Computed values

When an Au antisite on the Ba site in BaAu2SnS4 (space group C222_1) is calculated with r²SCAN+rVV10 with HSE06 band edges, the transition level ε(-1/0) measured from the VBM is 0.23 eV, the transition level ε(-1/0) measured down from the CBM is 1.24 eV, the transition level ε(-2/-1) measured from the VBM is 1.37 eV and the transition level ε(-2/-1) measured down from the CBM is 0.11 eV.
When a neutral C vacancy in Ta3Co3C (space group Fd-3m) (C-rich) is calculated with r²SCAN, the E_f is 1.65 eV.
We ran r²SCAN+rVV10 with HSE06 band edges on a substitutional Ba impurity at the Rb site in hexagonal trirubidium antimonide (space group P6_3/mmc) (crystallographic site 4f, x/a = 1/3, y/b = 2/3, z/c = 0.58) and found that its transition level ε(0/+1) measured from the VBM is 0.63 eV and its transition level ε(0/+1) measured down from the CBM is 0.02 eV.
We ran r²SCAN+rVV10 on a (11-20)-oriented Tb7FeI12 surface (space group R-3) (I-terminated, with I beneath) and found that its surface energy σ is 0.22 J/m^2.
When a (2 1 0)-oriented In3AlP4 surface (space group P-43m) (P-terminated, with 2 In beneath and, on the other side, P-terminated, with InAl beneath) is calculated with r²SCAN, the average surface energy is 1.02 J/m^2, the occupied surface-state level above the bulk VBM is 0.18 eV, the energy of the lowest unoccupied surface state below the CBM is 0.36 eV and the mean tensile surface stress τ (in-plane average) is 1.7 N/m.
When a neutral vacancy on the I sublattice in caesium iodide (CsCl-type, charge state 0, unpaired electrons: 1) is calculated with HSE06 (remark: this method missed its lab check), the formation energy relative to ½ I2(g) is 3.83 eV.
When the (100) surface of Gd3MnI3 (space group P21/m) (ending in I over I and Gd) is calculated with r²SCAN+rVV10, the work function Φ is 3.61 eV.
When the Be–Ga complex (Be_{Al}–Ga_{Al}) in aluminium nitride is calculated with r²SCAN, the transition level ε(-1/0) measured from the VBM is 0.50 eV.
We ran HSE06 on a (1 3 0)-oriented indium sesquitelluride surface (space group Imm2) (In-terminated, with Te beneath, from the bulk band edges) and found that its electron affinity χ is 4.77 eV.
We ran r²SCAN+rVV10 with HSE06 band edges on a vacancy on the Cd sublattice in MgCdTe2 (space group Pmc2_1) (growth conditions giving the lowest defect formation energy) (remark: further charges may be stable) and found that its E_form (EF at midgap) is 1.39 eV.
We ran r²SCAN on CaCuO2 (space group P4/mmm) and found that its V/N is 11.6 Å3/atom.
We ran r²SCAN on a (1 1 1)-oriented SnGeF6 surface (space group Fm-3m) (terminated by half a plane of Sn, with 3 F beneath, from the bulk band edges) and found that its electron affinity χ is 3.11 eV.
We ran r²SCAN+rVV10 on a (0 1 1) slab of anorpiment (diarsenic trisulfide) (S-terminated, with S, As, As and S beneath, from the bulk band edges) and found that its IP is 6.13 eV.
We ran r²SCAN+U on double perovskite Ca2FeSbO6 and found that its closest Sb–O contact distance is 1.98 Å, its closest Fe–O contact distance is 2.02 Å and its closest Ca–O contact distance is 2.33 Å.
When a (1 1 0)-oriented FeV2O4 surface (space group I4_1/a) (terminated by half a plane of Fe, with V2O4 beneath) is calculated with r²SCAN+U, the calculated energy gap at the surface is 0.93 eV.
We ran r²SCAN with HSE06 band edges on Te on As's site in ZnAs2 (space group P43212) (site 8b at 0.0 0.98 0.87, in the growth that favours it most) (remark: further charges may be stable) and found that its formation energy (charge +1, Fermi level at VBM) is 0.23 eV and its formation energy (charge 0, Fermi level at VBM) is 1.72 eV.
We ran r²SCAN+rVV10 on a (1 1 0)-oriented Ag3VSe2S2 surface (space group Cmm2) (terminated by half a plane of Ag, with Se beneath) and found that its Δz of surface Ag (positive away from the slab center) is -0.22 Å.
When the (0001) surface of laitakarite (Bi4Se3) (space group R-3m) (ending in Bi over Bi) is calculated with r²SCAN+rVV10, the work function Φ is 4.42 eV.
When ruthenium diselenide (space group P2_1/m) is calculated with r²SCAN+rVV10, the closest Ru–Se contact distance is 2.37 Å.
We ran r²SCAN on the (001) surface of Y2Cu(SO4)2(TeO3)2 (space group P-1) (ending in Y over O) and found that its energy of the lowest unoccupied surface state below the CBM is 0.30 eV and its tensile surface stress τ averaged over in-plane directions is 0.8 N/m.
When a (1 0 2)-oriented ZnBeSi2N4 surface (space group I-4) (N-terminated, with ZnBeSi2N3 beneath, from the bulk band edges) is calculated with HSE06, the electron affinity χ is 2.48 eV.
When a substitutional Al impurity at the Zn site in SrZn2Sb2 (space group P-3m1) is calculated with HSE06, the transition level ε(0/+1) measured from the VBM is 0.38 eV and the transition level ε(0/+1) measured down from the CBM is 0.00 eV.
We ran r²SCAN with HSE06 band edges on Li vacancy in Li2CaGeO4 (space group I-42m) (remark: further charges may be stable) and found that its photoluminescence linewidth at room temperature for recombination of a conduction-band electron with the defect in charge state 0 is 0.71 eV.
We ran r²SCAN with HSE06 band edges on a Sn antisite on the As site in chalcopyrite BeSnAs2 (space group I-42d) and found that its photoluminescence linewidth at room temperature for recombination of a conduction-band electron with the defect in charge state 0 is 0.25 eV.